DFT results

BST50 (space group Amm2) (constrained to the BaSrHf2O6 lattice) was studied in r²SCAN+rVV10, where its effective mass of electrons equals 1.16 m0. Within PBE+D3(BJ), Sb2SSeI2 (space group P21/m) (remark: doubtful) is found to have an effective mass of electrons of 0.31 m0. NaAuC2N2 (space group R-3) (biaxially strained by +1% in the (0001) plane, cell otherwise fixed) was studied in GGA-PBEsol, where its effective mass of electrons equals 0.22 m0. SnGe2SiO8 (space group Cmm2) ((001) plane strained biaxially by -1%) was studied in GGA-PBE, where its effective mass of electrons equals 0.23 m0. Within GGA-PBEsol, ordered In1.5Ga0.5O3 (space group R3) ((0001) plane strained biaxially by -0.8%) is found to have an effective mass of electrons of 0.17 m0. Li2TaNbO6 (space group C2) ((100) plane strained biaxially by -1%) was studied in r2SCAN meta-GGA, where its effective mass of electrons equals 1.60 m0. Ga6AlP2As5 (space group R3m) was studied in GGA-PBEsol, where its effective mass of electrons equals 0.06 m0. orthorhombic SiSe2 (space group Ibam) (+1.5% biaxial strain in the (100) plane) was studied in GLLB-SC, where its effective mass of electrons equals 0.74 m0. Within GGA-PBEsol, cassiterite (stannic oxide) is found to have an effective mass of electrons of 0.16 m0. Experiment gives SnO2 (P42/mnm) an electron mass of 0.3 m_e (density-of-states). Within GGA-PBEsol, GeSi2 (space group C2/m) ((001) plane strained biaxially by -1.5%) (remark: doubtful: the gap is so narrow that the bands may be inverted) is found to have an effective mass of electrons of 0.26 m0. beta-germanium(IV) nitride (space group P63/m) was studied in r²SCAN+D3(BJ), where its effective mass of electrons equals 0.26 m0. Within GGA-PBE, Mg3Y2As4 (space group P-43m) (+1.5% biaxial strain in the (001) plane) is found to have an effective mass of electrons of 0.44 m0. Within DFT-LDA, cubic strontium hafnate is found to have an effective mass of electrons of 0.47 m0. Within GGA-PBEsol, Sc2GaAl2Sb5 (space group Cm) (Cm configuration, 50% heteroatomic pairs) is found to have an effective mass of electrons of 0.70 m0. InGa4P5 (space group Imm2) (+4.5% uniaxial strain along [100]) was studied in GGA-PBE, where its effective mass of electrons equals 0.08 m0. Within rev-vdW-DF2, MgGeO2 (space group Cmc21) is found to have an effective mass of electrons of 0.42 m0. Sc2InAlN4 (space group P4/mmm) was studied in GGA-PBEsol, where its effective mass of electrons equals 0.27 m0. Within r²SCAN+rVV10, Ba2ZrPbO6 (space group Fm-3m) ((001) plane strained biaxially by -3%) is found to have an effective mass of electrons of 0.37 m0. CaCO3 (space group Pnma) was studied in DFT-LDA, where its effective mass of electrons equals 1.29 m0. KMgSb (space group P4/nmm) (-3% biaxial strain in the (110) plane) was studied in GGA-PBEsol, where its effective mass of electrons equals 0.28 m0. Within r²SCAN+D3(BJ)-ATM, In2GeSiO7 (space group Cm) is found to have an effective mass of electrons of 0.32 m0. SnGeSi2O8 (space group Pmmm) was studied in rSCAN, where its effective mass of electrons equals 0.32 m0. CdGeO2 (space group P4/nmm) (constrained to the CdSnO2 lattice) was studied in r²SCAN+rVV10, where its effective mass of electrons equals 0.59 m0. ordered ZnS0.5Se0.5 (space group Cm) ((100) plane strained biaxially by +0.5%) was studied in r2SCAN meta-GGA, where its effective mass of electrons equals 0.16 m0. Within r2SCAN meta-GGA, Zn4TeSSe2 (space group P3m1) ((0001) plane strained biaxially by +2%) is found to have an effective mass of electrons of 0.15 m0. Sc2InGaO6 (space group P-3m1) was studied in GGA-PBEsol, where its effective mass of electrons equals 0.28 m0. A sheet of As (+2% uniaxial strain in its plane, at right angles to a shortest lattice vector) was studied in DFT-LDA (remark: doubtful: the gap is so narrow that the bands may be inverted), where its effective mass of electrons equals 0.39 m0. Within r2SCAN meta-GGA, aluminum antimonide ((001) plane strained biaxially by +2%) (remark: doubtful: the result may have an error that comes from the set-up or the analysis) is found to have an effective mass of electrons of 0.31 m0. When unstrained AlSb (F-43m) is measured, the electron mass is 0.3 m_e (optical). cubic CsGeCl3 (space group Pm-3m) was studied in AM05, where its effective mass of electrons equals 0.16 m0. Within GGA-PBEsol, a 2D sheet of MoSeTe is found to have an effective mass of electrons of 0.61 m0. ScSi2NbO8 (space group I-4m2) was studied in DFT-LDA, where its effective mass of electrons equals 1.89 m0. SrPbAsBr (space group Pmm2) was studied in PBEsol+D3(BJ) (remark: doubtful: the gap is so narrow that the bands may be inverted), where its effective mass of electrons equals 0.75 m0.